| formula | symmetry | system | theory | remark | result |
|---|---|---|---|---|---|
| aqueous speciation reaction [Si(OH)4] + C4H6O5 = [Si(C4H4O5)(OH)2(H2O)] + H2O | - | ligand, in any protonation state: L-malate | r2SCAN-D4/SMD//B3LYP-D4 with no outer waters | not checked against measurements, and ωB97M-V/SMD's mean absolute error on binding constants is 8.1 log units | log10 of the equilibrium constant at 25 °C -4.7 |
| amorphous 2:1:3 indium-gallium-zinc oxide | - | Ga atom (bonded to 4 O; 3.30 Å from the defect) at interstitial H (charge +1; as a hydroxyl; nearest metals Zn at 2.3 Å, In at 2.3 Å, Zn at 2.4 Å, Ga at 2.7 Å and Zn at 3.0 Å) | LAK on r2SCAN geometries | such values missed their lab check; a learned potential made the glass | quadrupole coupling C_Q of ⁷¹Ga 16.7 MHz |
| wurtzite AlN with Mg on 8.33% of the cation sites and Si on 8.33% of the cation sites | - | stress-free, one quasi-random Al40Mg4Si4N48 cell, single domain | GGA-PBEsol | not checked against measurements | piezoelectric constant e33 1.57 C/m²; piezoelectric constant e31 -0.63 C/m²; piezoelectric constant e15 -0.35 C/m²; piezoelectric constant e31,f of a clamped film -1.12 C/m² |
| gaseous IrCp(C2H4) | - | name: (cyclopentadienyl)(ethylene)iridium | ωB97X-D3(BJ) | - | Hirshfeld charge on the Ir atom 0.16 e; Hirshfeld charge on the cyclopentadienyl ligand 0.03 e; Hirshfeld charge on the ethylene ligand -0.19 e |
| OCHNCHC(O)O* dissociation into CHNCHO* and CO2* on Cu(111) | - | - | rev-vdW-DF2 | not checked against measurements | reaction energy (each species adsorbed separately) 0.52 eV |
| gaseous BMe2(NCO) | - | name: (isocyanato)dimethylborane | CCSD(T)//ωB97X-D3(BJ) | not checked against measurements; the ion is at best metastable | adiabatic electron affinity -0.28 eV; anion vertical detachment energy 1.15 eV |
| CH3Cl* → CH3* + Cl* on the Sc/Si-terminated ScSi(010) surface (lattice constants c < a < b) | - | - | rev-vdW-DF2 | - | C-Cl distance in the transition state (breaking bond) 2.00 Å; magnitude of the transition state's imaginary frequency (rigid slab) 257 cm-1; net Bader charge on the adsorbate in the transition state -0.38 e; zero-point correction to the forward barrier -0.06 eV |
| the gas-phase reaction PH2(nPr) → PH3 + propene | - | - | PBE0-D3(BJ) | not checked against measurements | activation enthalpy at 298 K (one step) 280.5 kJ/mol; activation entropy at 298 K and 1 bar (one step) 5 J/(mol K) |
| cleavage of the Ge–Si bond by aqueous F⁻ in the GeH(SiH3)F-SiH3 cluster model of SiGe | - | 3 added explicit waters, c(etchant) = 1 mol/L, along the associative path | r2SCAN-D4/SMD//B3LYP-D4 | this method missed its lab check | Gibbs energy of the reactant complex relative to the separated reactants (25 °C) 22.7 kJ/mol; Gibbs energy of the first transition state relative to the separated reactants (Ge-F forms, 25 °C) 28.1 kJ/mol; Gibbs energy of the first intermediate relative to the separated reactants (adduct, 25 °C) 9.5 kJ/mol; Gibbs energy of the second intermediate relative to the separated reactants (with the bond broken and a new group on the center, 25 °C) 135.1 kJ/mol; Gibbs energy of the third transition state relative to the separated reactants (H transfer, 25 °C) 131.2 kJ/mol; Gibbs energy of the product complex relative to the separated reactants (25 °C) -0.1 kJ/mol |
| gas-phase reaction AlCl3(CO) → AlCl3 + CO | - | - | a collision-limit estimate on PBE0-D3(BJ) | not checked against measurements | log10 of an upper bound on the high-pressure rate constant in s⁻¹ (200 °C) 11.0; log10 of an upper bound on the high-pressure rate constant in s⁻¹ (300 °C) 12.0; log10 of an upper bound on the high-pressure rate constant in s⁻¹ (400 °C) 12.8 |
| an interstitial H2 molecule in amorphous In-Zn oxide (In:Zn = 2:1) | - | mean over sites beside voids, Fermi level at the conduction band minimum, against H2 gas | HISS | a learned potential made the glass; not checked against measurements | formation energy (charge 0, where H2 splits as it settles) -0.31 eV; formation energy (charge 0, where H2 stays whole) 0.27 eV |
| CoScB4 | Pbam | r²SCAN meta-GGA geometry, axes labelled b, a, c from longest to shortest | LAK | - | ballistic conductance per area (across the (001) plane) 0.365 ×10¹⁵ S/m²; ballistic conductance per area (across the (100) plane) 0.410 ×10¹⁵ S/m²; ballistic conductance per area (across the (010) plane) 0.394 ×10¹⁵ S/m²; ballistic conductance per area (across the (110) plane) 0.412 ×10¹⁵ S/m²; ballistic conductance per area (across the (101) plane) 0.376 ×10¹⁵ S/m²; ballistic conductance per area (across the (011) plane) 0.366 ×10¹⁵ S/m² |